| formula | symmetry | system | functional | result |
|---|---|---|---|---|
| rhombohedral I$_3$P | R$\bar{3}$, no. 148 | - | PBEsol+D3(BJ) | calculated widest gap near the Fermi level 1.939 eV; calculated gap between filled and empty levels 1.939 eV |
| orthorhombic BaCa$_3$N$_4$Zn$_2$ | Amm2, no. 38 | oxygen on the nitrogen site (site 2 of 4), sublattice concentration 1/12 | PBE | calculated widest gap near the Fermi level 0.219 eV; calculated gap between filled and empty levels 0.000 eV |
| tetragonal CaMo$_2$O$_8$Pb | I$\bar{4}$, no. 82 | - | HSE06@PBE | calculated widest gap near the Fermi level 4.121 eV; calculated gap between filled and empty levels 4.121 eV |
| Rb2CaSnCl6 | R3 | Ba substituting for Rb (site 1 of 2), 1 in 6 | HSE06@PBE | calculated widest gap near the Fermi level 2.680 eV; calculated gap between filled and empty levels 1.742 eV; net spin moment of the cell 1 μB; largest spin moment on one atom 0.242 μB |